Calculated properties

formula, case, theory, remark, Ga 2p core-level binding energy shift relative to the Ga average in the defect-free film [eV]
am-InGaZnO₄, "Ga atom (neighbours O at 1.86, 1.91, 1.93, 1.95 and 2.17 Å; nearest metal Ga at 2.76 Å), pristine structure from quench run 8", HSE06 ΔSCF on r²SCAN geometries, not checked against measurements; a learned potential made the glass, 0.26